Calculated properties

crystal, symmetry, case, method, remark, result
SiO₂ on polar GaN surfaces, -, added F atom (bonded to 1 Si at 1.69 Å and 1 Ga at 2.06 Å with an angle of 120°; 1.0 Å into the amorphous SiO2 from the interface at the Ga face (0001) of GaN) at an O vacancy with added 2 F (charge 0; 0.9 Å into the amorphous SiO2 from the interface at the Ga face (0001) of GaN) in a stack, PBEsol ΔSCF on HSE06 geometries, atoms' shifts narrowly missed their lab check; one small model of the interface, "core-level F 1s binding energy (from the valence band maximum of GaN, calibrated to one measured line) 685.32 eV"
the reaction SiH2Cl2* → SiH2Cl* + Cl* on Si-terminated Mo3Si(110) precovered with 17.7 Mo per nm², -, 1.35 nm² cell, r2SCAN+rVV10//rev-vdW-DF2, the same calculation in rev-vdW-DF2 missed its lab check on clean surfaces' barriers; a reactant or product has no intact minimum; further bonds break past the saddle, energy of the transition state relative to the gas-phase reactant -1.34 eV
reaction Al(CH₃)₂Cl₂* → Al(CH₃)₂Cl* + Cl* on Al-terminated D023-ZrAl₃(110), -, -, rev-vdW-DF2, this method puts whole depositions too far uphill, reaction energy (each species adsorbed separately) -0.40 eV
gaseous Hf(CH2SiMe3)Cl3, -, name: trichloro(trimethylsilylmethyl)hafnium, binary-encounter-Bethe (BEB) theory on G0W0 levels//ωB97X-D3(BJ), not checked against measurements, total electron-impact ionization cross section at 100 eV 28.9 Å²; total electron-impact ionization cross section at 200 eV 22.3 Å²; total electron-impact ionization cross section at 500 eV 12.8 Å²; total electron-impact ionization cross section at 1000 eV 7.67 Å²
Ga-on-Hf substitutional defect near the amorphous HfO₂/amorphous InGaZnO₄ heterointerface, -, "0.6 Å into the amorphous HfO2 from interface 2, at a site bonded to 8 O", HISS, one site in one model; a metastable level in HSE06; involves a charge at which the stack's own anions bond to each other; the same calculation in HSE06 missed its lab check, transition level above valence band of amorphous InGaZnO4 (+1/0) 2.27 eV
"indium gallium oxide (amorphous, 1 In per 2 Ga)", -, "In atom (with a share of the trapped electrons; neighbours O at 2.08, 2.15, 2.37 and 2.37 Å; nearest metal In at 2.86 Å; 4.79 Å from the defect) at interstitial H (charge -1; as a hydroxyl; nearest metals Ga at 2.5 Å, Ga at 2.5 Å, Ga at 2.5 Å, Ga at 2.6 Å and In at 2.8 Å)", r²SCAN, "not checked against measurements; a learned potential made the glass; metals trap two of the electrons, and in HSE06 such forms are almost never as stable as charge +1; includes a lasting rearrangement of the glass; without the cell's charged background, about 0.2 eV higher per unit of positive charge; with the core hole its sign may differ", initial-state In 1s binding-energy shift (relative to its element's mean in the defect-free film) 0.23 eV; initial-state In 1s binding-energy shift (relative to the same atom without the defect) -0.16 eV
bilayer of GaSe-type GaInTe2 (Te-In-Ga-Te from the bottom) on GaSe-type GaInTe2 (Te-Ga-In-Te from the bottom) with its upper layer shifted 7/12 of the cell's long diagonal from AbbA AccA stacking, -, "sites lettered from the bottom, anions in capitals, AbbA BaaB is at 1/3", r2SCAN+rVV10, not checked against measurements, energy relative to AbbA BaaB stacking 14.27 meV per unit cell; interlayer spacing between the facing atomic planes 3.516 Å
ruthenium metal, Fm3̄m, "under a constant hydrostatic pressure of 4 GPa, in tension along [111], other stresses relaxed, stress and strain counted from the hydrostatic state", GGA-PBEsol, past the first instability in r2SCAN, true tensile stress (at 20% tensile strain) 57.9 GPa; true tensile stress (at 22.5% tensile strain) 57.3 GPa; true tensile stress (at 25% tensile strain) 55.8 GPa
amorphous In-Ga-Zn oxide (In:Ga:Zn = 2:1:3), -, "O atom (neighbours Ga at 1.85 Å (which has 4 O), In at 2.03 Å (4 O), In at 2.18 Å (5 O); 2.21 Å from the defect) at an O vacancy (charge +2; the missing O was bonded to 3 In and 1 Ga; nearest metals In at 2.2 Å, In at 2.3 Å, In at 2.5 Å, Ga at 2.6 Å and Ga at 3.1 Å)", LAK with a full core hole on r2SCAN geometries, such values missed their lab check; a learned potential made the glass, shift of the onset of the O K-edge absorption (relative to the same atom without the defect) 0.22 eV; shift of the centroid of the O K-edge absorption (relative to the same atom without the defect) -0.05 eV
m-zirconium dioxide, -, "V_{O}-La_{Zr} associate, charge 0, spin 1/2, on the O site with 3 Zr at a mean 2.09 Å, about C1 symmetry, nucleus: Zr with 7 O at 2.04 to 2.29 Å, 3.46 Å from the atom with the most spin", PBEsol on HSE06 geometries, not checked against measurements, quadrupole coupling eQVzz/h of ⁹¹Zr -21.9 MHz
hafnon (hafnium orthosilicate), -, "Y_{Hf}-Si_{Hf} associate, charge 0, spin 1/2, about Cs symmetry, nucleus: Hf with 8 O at 2.08 to 2.29 Å, 4.13 Å from the atom with the most spin", DD-PBE0 on HSE06 geometries, "a lower, rearranged state exists; the isotropic part lacks core polarization", isotropic ¹⁷⁷Hf hyperfine coupling a -1.51 MHz; axial ¹⁷⁷Hf hyperfine coupling b (A∥ = a + 2b) 0.14 MHz
"bare cubic TaN(100), distorted", -, "C atom (bonded to H and 2 C; C-C 1.37 to 1.46 Å) of intact adsorbed Pt(MeCp)Me3, coverage 0.65 per nm²", r2SCAN on r2SCAN+rVV10 geometries, "the thin slab distorts; the surface is metastable, as it has a lower form; partly dissociated, with a bond stretched by over 18%", "Bader charge of C (ground state) -0.03 e; Bader charge of C (with the core hole, counting its charge) -1.25 e; adsorbate's gain of Bader electrons with the core hole (which overstates the charge transfer) 0.62"
a-InGaZnO₄ (6.9 OH/nm²), -, "band of the bend of OH bonded to Ga (the higher in wavenumber of 2 such; one mode per cell) at the reacting site after the step O-GaMe2* + H2O → O-GaMe(OH)* + CH4 (earlier: GaMe3 binds at O-H and loses Me as CH4), 1.2 nm² cell", GGA-PBEsol, "such values missed their lab check in r2SCAN+rVV10; one small patch, and a learned potential made the glass; the product may have lower forms", harmonic wavenumber 912 cm-1
cadmium selenide, P6₃mc, "wurtzite structure, in tension along [0001], other stresses relaxed", GGA-PBEsol, -, true tensile stress (at 15% tensile strain) 8.61 GPa; true tensile stress (at 16.8% tensile strain) 8.92 GPa; true tensile stress (at 17.5% tensile strain) 8.89 GPa; true tensile stress (at 18.1% tensile strain) 8.83 GPa; true tensile stress (at 18.8% tensile strain) 8.62 GPa; true tensile stress (at 20% tensile strain) 7.81 GPa
"chlorinated rutile TiO2(110), with 2.6 terminal Cl and 2.6 bridging Cl per nm²", -, "O atom (bonded to Ru; one of 2 alike) of intact adsorbed RuO4, coverage 0.87 per nm²", PBEsol ΔSCF on r2SCAN+rVV10 geometries, "not checked against measurements; less sure, as electrons probably drifted into a level that the hole pulls down", core-level O 1s binding-energy shift (relative to O bonded to Ru in gaseous RuO4) -1.46 eV
CH₃CH₂OH(ads) → CH₃CH₂O(ads) + H(ads) on Mo(110) at a Cl precoverage of 8.9 nm⁻², -, 1.12 nm² cell, r2SCAN+rVV10//rev-vdW-DF2, "the same calculation in rev-vdW-DF2 missed its lab check on clean surfaces' barriers; the layer rearranges into a higher form than its reference, and a lower one may exist", reverse activation barrier from the separately adsorbed products 1.51 eV
"Si₃H₈(ads) → SiH₃SiHSiH₃(ads) + H(ads) on tetragonal WSi₂(112) (Si termination, Si precoverage 9.6 nm⁻²)", -, 1.24 nm² cell, RPBE//rev-vdW-DF2, the surface itself rearranges, reverse activation barrier from the separately adsorbed products 1.61 eV
clean Sb-terminated Si(001)-(2×1), -, "neutral N atom on Si's site, 2.36 nm² cell", HSE06-D3(BJ)//r2SCAN+rVV10, r2SCAN+rVV10 missed its lab check; includes a rearrangement of the surface, segregation energy from the ninth atomic layer to the second atomic layer (negative if favourable) -0.39 eV; segregation energy from the ninth atomic layer to the third atomic layer (between the dimer rows) (negative if favourable) 0.17 eV; segregation energy from the ninth atomic layer to the third atomic layer (under a dimer row) (negative if favourable) -0.52 eV; segregation energy from the ninth atomic layer to the fourth atomic layer (between the dimer rows) (negative if favourable) 0.09 eV; segregation energy from the ninth atomic layer to the fourth atomic layer (under a dimer row) (negative if favourable) -0.29 eV; segregation energy from the ninth atomic layer to the sixth atomic layer (negative if favourable) 0.00 eV
atomic I adsorbed on Si-terminated NbSi2(10-12) precovered with 16.9 Nb per nm², -, 1.53 nm² cell, rev-vdW-DF2, the surface itself rearranges; the layer rearranges into a lower form than its reference; the layer is metastable, shortest bond from adsorbate I to surface Nb 2.93 Å
"α-Al₂O₃ (0001) (hydroxylated, bridging OH: 15.3 nm⁻²)", -, "surface O atom (bonded to H and 2 Al, and to Ni of the adsorbate; donating 2 H bonds to O; level with the adsorbate-free surface's top heavy atom; one of 2 alike) beside the adsorbed product of the step O-H* + NiCp2 → O-Ni(C5H5)* + CpH, coverage 0.73 per nm²", r2SCAN on r2SCAN+rVV10 geometries, the product may have lower forms, "Bader charge of O (ground state) -1.48 e; Bader charge of O (with the core hole, counting its charge) -0.93 e; range of the initial-state O 1s shifts over the like atoms (highest less lowest) 0.22 eV"
"AlN(10-10), with one NH2 on each top Al and one H on each top N", -, "intact adsorbed SiH2Cl2, coverage 1.08 per nm²", r2SCAN on r2SCAN+rVV10 geometries, "partly dissociated, with a bond stretched by over 18%", shift of the vacuum level by the adsorbate (relative to the adsorbate-free surface) 1.64 eV
monoclinic hafnia, P2₁/c, "Hᵢ-Ba_{Hf} associate, charge 0, spin 1/2, about C1 symmetry, nucleus: O with 3 Hf at 2.00 to 2.88 Å, 1 O at 2.04 Å and 1 Ba at 2.44 Å, 2.04 Å from the atom with the most spin", HSE06, this charge is never the stable one, net p spin on the atom (in its PAW sphere) 0.374 electrons
4H-silicon carbide, P6₃mc, "Cd_{Si}, 4H polytype, charge +1, spin 3/2, on the hexagonal site of Si, about C3v symmetry", PBEsol on HSE06 geometries, such values missed their lab check; not corrected for spin contamination; values under 150 MHz may be the supercell's, zero-field splitting D (spin-spin part only) 102 MHz; size of the zero-field splitting E (spin-spin part only) 0.00 MHz
single C atom adsorbed on Au(111), -, -, RPBE, the same calculation in r2SCAN+rVV10 missed its lab check on barriers, hopping diffusion barrier in the easiest direction 0.529 eV